First-principles data

SnMgNa₂ in P6₃/mmc, #194, under uniaxial strain of +2% in the [0001] direction, other dimensions fixed; WC (remark: doubtful: so small a gap may close between the k-points); calculated E_gap 0.0 eV
As₂Se₃, ultrathin sheet; HSE06@PBE; conduction band minimum below the vacuum level 4.1 eV
AlMo₂W in Ama2, #40, uniaxially strained by -1.2% along [001]; r2SCAN; maximum distance from Al to its first-shell neighbors 2.787 Å; average transverse strain 0.352 %
SnO₂ in Pca2₁, #29, with the lattice vectors of ZrO₂; PBEsol; average nearest-neighbour interatomic distance 2.011 Å; average nearest-neighbor distance at the 7-coordinate Sn site 2.185 Å